First-principles data

With DFT (r2SCAN), we obtain for orthorhombic Fe2NiPd (Pmma, No. 51) a density of 9.23 g/cm^3, a cohesive energy per atom of 4.56 eV/atom and a D(EF) of 0.822 per eV per atom.